Calculated properties

When the (101) surface of CaHf4Zn5 (P4/mmm) (13.0 Å film) is calculated with HSE06, the D(E) averaged from about 0.2 eV below to about 0.2 eV above E_F is 0.457 states/eV per atom.
When aluminum-site gold (Au_Al) (next to 8 Al and 4 Ti) in HfGa2-type TiAl2 (1 in every 16 substituted) is calculated with rev-vdW-DF2 (remark: doubtful: it includes the strain energy of another functional's geometry), the ΔE_sub is -0.37 eV.
When the (1 0 0) surface of HfRuPtSi2 (I-4m2, tetragonal) (d_slab = 7.9 Å) is calculated with r²SCAN, the average nearest-neighbour interatomic distance is 2.418 Å, the z_max − z_min of the slab's atomic positions is 6.712 Å and the shortest interatomic distance d_min is 2.306 Å.
We ran LDA on germanium-site bismuth (Bi_Ge) in SnPtGe (F-43m, cubic) (1 in every 8 substituted) and found that its D(E) averaged from about 0.4 eV below to about 0.4 eV above E_F is 0.434 states/eV per atom.
When a (010) film of Ca3Pd (approx. thickness 10 Å, Ba instead of the outermost Ca) is calculated with PBEsol, the E_vac − E_F is 2.27 eV.
When strontium-site barium (Ba_Sr) (site 1 of 2) in LiSr3Ru2O9 (P-3, trigonal) (1 in every 9 substituted) is calculated with HSE06, the D(E) averaged from about 0.4 eV below to about 0.4 eV above E_F is 0.408 states/eV per atom.
We ran PET-OMAD-S (machine-learned potential) on germanium-site cadmium (Cd_Ge) in alpha-GeSe (Pnma, orthorhombic) (1 in every 16 substituted) (remark: doubtful: it includes the strain energy of another functional's geometry) and found that its ΔE_sub is -0.02 eV.
We ran r²SCAN on Ta substituting for Hf in Hf2NbC3 (P-3m1) (1 in 8) and found that its ΔE_sub is 0.74 eV.